[MS-B86bl] rhombohedral silver gold selenide (Ag3AuSe2) (space group R32, No. 155), (10-10) facet, 6.3 Å thick layer (remark: doubtful: it includes the strain energy of another functional's geometry): E_surf = 0.06 J/m^2
[r2SCAN meta-GGA] tetragonal magnesium telluride (MgTe) (space group P42/mnm, No. 136), (100) facet, 15.5 Å thick layer: electron affinity χ = 3.41 eV
[GGA-PBEsol] lanthanum zirconate pyrochlore, Eu_La defect, 1 out of 8: substitutional energy = 1.52 eV
[GGA-PBEsol] cubic Ga4Ni4RuFe3Mn4 (space group P-43m, No. 215): crystal density = 8.918 g/cm^3, average nearest-neighbor distance = 2.450 angstrom, a = 5.714 angstrom, mean interatomic distance between ruthenium and its 8 nearest neighbouring atoms = 2.519 angstrom, mean interatomic distance between iron and its 8 nearest neighbouring atoms = 2.460 angstrom